DFT results

amorphous InGaZnO₄ generated with a cooling rate of 270 K/ps, Ga atom (bonded to 4 O; 3.79 Å from the defect) at an O vacancy holding one H (charge -1; as H on metal; the missing O was bonded to 2 In, 1 Ga and 1 Zn; nearest metals In at 1.9 Å, Ga at 1.9 Å, Zn at 2.0 Å, In at 2.7 Å and Ga at 3.6 Å) by LAK on r2SCAN geometries (remark: such values missed their lab check; a learned potential made the glass; it may ionize in a larger cell; metals trap two of the electrons, and in HSE06 such forms are almost never as stable as charge +1) → quadrupole coupling C_Q of ⁷¹Ga -16.0 MHz